Calculated properties

At the PET-OMat-S (machine-learned potential) level, full-Heusler MnCo$_{2}$Ge (at 5 GPa) (remark: without LO-TO splitting) shows a highest zone-center phonon of 277 cm-1.
According to DFT (PBEsol), rhombohedral ordered PbS$_{0.25}$Se$_{0.25}$Te$_{0.5}$ (R3m) (remark: without LO-TO splitting) has a highest zone-center phonon of 188 cm-1.
According to PET-OMAD-S (machine-learned potential), orthorhombic ordered HfSi$_{0.5}$Ge$_{0.5}$ (Amm2) (remark: without LO-TO splitting) has a highest zone-center phonon of 340 cm-1.
At the DFT (PBEsol) level, hexagonal Sc$_{2}$N (P6$_{3}$mc) (remark: without LO-TO splitting) shows a highest zone-center phonon of 473 cm-1.
According to DFT (PBEsol), CdInGaSe2Te2 (C2) (+2.4% uniaxial strain along [001]) (remark: without LO-TO splitting) has a highest zone-center phonon of 236 cm-1.
According to DFT-LDA, Rb2HgSnTe4 (I-42m) (remark: without LO-TO splitting) has a highest zone-center phonon of 187 cm-1.
At the DFT (r2SCAN) level, tetragonal Na$_{2}$MgTiSe$_{4}$ (I$\bar{4}$) (at 1 GPa) (remark: without LO-TO splitting) shows a highest zone-center phonon of 346 cm-1.
At the DFT (PBEsol) level, trigonal Sn$_{2}$Ge$_{3}$C (P3m1) (-1.2% biaxial strain parallel to (10$\bar{1}$0)) (remark: without LO-TO splitting) shows a highest zone-center phonon of 597 cm-1.
At the DFT (PBEsol) level, orthorhombic calcium indate (CaIn$_{2}$O$_{4}$) (Cmcm) (+1.5% equibiaxial strain in (100), other strain components zero) (remark: without LO-TO splitting) shows a highest zone-center phonon of 579 cm-1.
According to DFT (PBEsol), trigonal CdHg$_{5}$S$_{4}$Te$_{2}$ (P3m1) (uniaxial [11$\bar{2}$0] strain of +2%) (remark: without LO-TO splitting) has a highest zone-center phonon of 269 cm-1.
At the DFT (PBEsol) level, tetragonal Ti$_{5}$In (P4/mmm) (remark: without LO-TO splitting) shows a highest zone-center phonon of 257 cm-1.
At the DFT (PBEsol) level, orthorhombic Sc$_{3}$TaO$_{7}$ (C222$_{1}$) (remark: without LO-TO splitting) shows a highest zone-center phonon of 928 cm-1.